Simulation summary

With DFT (PBEsol), we obtain for orthorhombic Mn7Ni (Pmmm, No. 47) (+4.5% biaxial strain in the (001) plane) (remark: doubtful) a distance from Ni to its farthest first-shell neighbor of 2.583 Å and an ε_zz (z normal to the (001) plane) of -4.060 %.

With DFT (r2SCAN), we obtain for monoclinic NiPd2Sn4 (Cm, No. 8) (-3% biaxial strain in the (010) plane) a distance from Ni to its farthest first-shell neighbor of 2.773 Å and an ε_zz (z normal to the (010) plane) of 3.465 %.

With DFT (r2SCAN), we obtain for Mo2WCo5Ni4 (Pmm2) a distance from Ni to its farthest first-shell neighbor of 2.586 Å.

With DFT (r2SCAN), we obtain for orthorhombic AlCu5Ni6 (Immm, No. 71) (+2% uniaxial strain along [010]) a distance from Ni to its farthest first-shell neighbor of 2.513 Å and an average Poisson strain of -0.856 %.